DFT (r2SCAN) predicts that Si2N2O in Cmc21 (-2.4% uniaxial strain along [010]) has a calculated Eg of 5.5 eV.